DFT results

AlSiO3(10-10) surface (P-31m), 12.3 Å thick film | hybrid DFT (HSE06) | electron affinity 1.6 eV
Cd2HgS2Te(100) surface (I-4m2), 6.5 Å thick film | r2SCAN+D4 | electron affinity 4.3 eV
Ga4BAs4Sb(11-20) surface (R3m), 5.9 Å thick film | HISS | electron affinity 4.4 eV
Hf2S2TeSe, ultrathin sheet | DFT (PBEsol) | electron affinity 5.0 eV
Y3Sc2InN6(010) surface (Cmmm), 21.3 Å thick film | DFT (r2SCAN) | electron affinity 2.8 eV
CsCo2S2 (I4/mmm), (101) surface, 7.1 Å film | DFT (r2SCAN) | electron affinity 3.7 eV
CdInAsS (R3m), (11-20) surface, 8.5 Å film | HISS | electron affinity 3.8 eV
ZrSnS4 (Pmn2_1), ultrathin sheet, layer count 2 | hybrid DFT (HSE06) | electron affinity 6.1 eV
Ca2Pb(100) surface (Pnma), 14.7 Å thick film | hybrid DFT (HSE06) | electron affinity 2.3 eV
Ag4TeO5(001) surface (I4/m), 5.9 Å thick film | DFT (r2SCAN) | electron affinity 5.0 eV
CsLiCd3O4 (Cm), (010) surface, 3.7 Å film | DFT (PBEsol) | electron affinity 2.1 eV
Lu2TlF7(100) surface (Cmmm), 13.7 Å thick film | DFT (PBEsol) | electron affinity 2.4 eV